## defect chalcopyrite ZnAl₂Te₄
the study of doping limits (r²SCAN, against HSE06's band edges) results
n-type doping limit (E_CBM − E_F): 0.642 eV
p-type doping limit relative to the valence band maximum: 0.53 eV

## GdNi₂Hg intermetallic [#51], (001) surface plane
RPBE results
E_ad of H using RPBE: -0.09 eV
E_ad of O using RPBE: -1.35 eV
RPBE adsorption energy of H relative to that of O: 1.26 eV

## ScIrGe [Pnma]
r²SCAN+rVV10 results
V/N: 16.5 A^3/atom

## Ba₂Rh₂Pb intermetallic [#15], (11-3) surface plane
DFT (r2SCAN) results
specific surface energy: 0.61 J/m^2

## indium sulfide (In₆S₇) [#11]
r²SCAN+rVV10 results
total magnetic moment per atom: 0.00 Bohr magnetons per atom

## manganese vanadium germanide (Mn₂VGe) [#225]
DFT (r2SCAN) results
elongation of the Wulff shape: 1
flatness of the equilibrium crystal habit: 1
weighted surface energy of the Wulff shape: 1.526 J/m^2
formation energy ΔE_f for a 5 nm crystallite: -0.083 eV atom⁻¹
sphericity of the Wulff shape: 0.97

## KPN₂ [#122]
r²SCAN+rVV10 results
bulk modulus B_0: 152 GPa

## CuGeAsS [#160], (0001) surface plane
DFT (r2SCAN) results
specific surface energy: 0.33 J/m^2